formula, symmetry, case, method, remark, energy difference ΔE with respect to the unstrained lattice [meV atom⁻¹]
ScRhAu₂, P4/mmm, uniaxial strain ε = -3% along [110], HSE06, doubtful, 8.099